| formula | symmetry | case | functional | electron affinity [eV] |
|---|---|---|---|---|
| SrGe2O5 | C2/c | (011) surface, ending in O over O, O and SrO, from the bulk band edges | r2SCAN meta-GGA | 3.17 |
| BaSrTeSe | R3m | (10-11) surface, ending in half a plane of Ba over Te, from the bulk band edges | r2SCAN+rVV10 | 2.10 |
| Ba4HfTi3O12 (barium hafnium titanium oxide) | I4mm, #107 | (110) facet, outermost layer a half-occupied layer of O, subsurface Ba2Ti2O2, from the bulk band edges | r2SCAN meta-GGA | 3.45 |
| CaTiGeO5 | C2/c | (100) surface, ending in O over O and CaTiGeO, from the bulk band edges | r2SCAN meta-GGA | 4.08 |
| Cs2PdH4 (cesium palladium hydride) | P42/mnm, #136 | (100) facet, outermost layer H, subsurface Cs2PdH2, from the bulk band edges | HSE06 hybrid DFT | 1.08 |
| (10-14) Ba2NCl surface | R-3m, #166 | outermost layer Ba, subsurface NCl, from the bulk band edges | HSE06 hybrid DFT | 0.88 |
| P2S7 | P21/c | (110) surface, ending in S (out of PS) over S, S, P (out of PS) and S, from the bulk band edges | r2SCAN+rVV10 | 4.26 |
| bowieite (rhodium(III) sulfide) | - | (100) facet, outermost layer S, subsurface Rh, from the bulk band edges | HSE06 hybrid DFT | 4.47 |
| (110) half-Heusler SnPtTi surface | - | outermost layer SnPtTi, subsurface SnPtTi, from the bulk band edges | r2SCAN meta-GGA | 3.75 |
| (01-12) barium manganese niobate surface | P-3m1, #164 | outermost layer a half-occupied layer of O, subsurface BaNbO, from the bulk band edges | HSE06 hybrid DFT | 2.10 |
| BaCaFe4O8 (barium calcium iron oxide) | P-31m, #162 | (0001) facet, outermost layer a half-occupied layer of BaO2, subsurface 2 Fe, from the bulk band edges | r2SCAN+U | 2.05 |
| (102) In2CdSiAs4 surface | I-42m, #121 | outermost layer As, subsurface CdIn2SiAs2, from the bulk band edges | HSE06 hybrid DFT | 4.39 |